First-principles data

Crystal & Case & Theory & Remark & Result \\
\hline
bare NiAl(110) & ordered monolayer of the thiol C12H26S (R-SH → RS* + ½ H2, R = dodecyl) & rev-vdW-DF2 & this kind of calculation missed its lab check & packing density with the lowest energy per molecule (out of 3.46 and 4.33) 3.46 molecules/nm² \\
amorphous In-Ga-Zn-O (In:Ga:Zn = 4:1:1) & In atom (bonded to 4 O and 1 H; to 6 O without the defect; 2.22 Å from the defect) at an O vacancy holding two H (charge 0; as two H on metals; the missing O was bonded to 4 In; nearest metals In at 2.1 Å, In at 2.2 Å, In at 2.3 Å, In at 2.4 Å and Ga at 3.2 Å) & DFT-r2SCAN & not checked against measurements; a learned potential made the glass; with the core hole its sign may differ & initial-state In 1s binding-energy shift (relative to its element's mean in the defect-free film) 0.01 eV; initial-state In 1s binding-energy shift (relative to the same atom without the defect) 0.24 eV \\
hydrogen interstitial (H_i) in a-In-Ga-Mg-O with In:Ga:Mg = 1:1:1 & realization no. 1 of the 154-atom cell & r2SCAN + transition-state theory & a learned potential made the glass; the activation energy is too high, to judge by measurements on In-Ga-Zn oxides; corrected for the glass's own relaxation & activation energy of the defect's diffusivity (charge +1, 100 to 400 °C) 1.11 eV; log10 of the diffusivity's Arrhenius prefactor in cm²/s (charge +1, 100 to 400 °C) -1.7 \\
Mo(100) with subsurface interstitial N & N areal density 1.3 nm⁻², energetically preferred site in the top 2.15 Å of the solid & r2SCAN+rVV10 on rescaled rev-vdW-DF2 geometries & the same calculation in rev-vdW-DF2 missed its lab check on pure metals; run without spin, though it may be magnetic; reference state: run without spin, though it may be magnetic & energy relative to N on the surface 2.11 eV \\
MgO & Ge replacing Mg (Ge_Mg), total spin moment of 1 μB in the +1 charge state and 0 μB in the 0 charge state & HISS + one-dimensional multiphonon theory with HSE06 coupling & one charge is never the lowest (negative U); other routes probably dominate; such values missed their lab check badly, and real capture can be far faster & direct multiphonon capture cross-section at 300 K (electron capture at charge +1) 6e-16 cm² \\
zircon-type HfSiO4 & P–Ti defect pair (P_Si–Ti_Hf), charge -2, spin 1/2, about C1 symmetry, nucleus: Si with 4 O at 1.62 to 1.63 Å, 3.46 Å from the atom with the most spin & r2SCAN on HSE06 geometries & the isotropic part lacks core polarization & isotropic ²⁹Si hyperfine coupling a -7.89 MHz; axial ²⁹Si hyperfine coupling b (A∥ = a + 2b) -0.70 MHz \\
Bi interstitial in a-Cu50Ta50 & inserted into the largest voids, then relaxed, average over sites & RPBE on r2SCAN geometries & the same calculation in r2SCAN missed its lab check; a learned potential made the glass; other atoms move most in some hops; single hops understate the barrier to diffusion & barrier of the easiest single hop 0.93 eV \\
hydroxylated (-111) face of monoclinic-phase ZrO2 bearing 4.5 bridging OH groups per square nanometer & surface O atom (bonded to H and Zr, and to Si of the adsorbate; 0.1 Å above the adsorbate-free surface's top heavy atom) beside intact adsorbed Si2H6, adsorbed at an areal density of 0.75/nm² & r2SCAN+rVV10 & a bond of the surface opens & bond length O-H 0.96 Å; bond length O-Zr 2.17 Å; bond length O-Si (to the adsorbate) 1.85 Å \\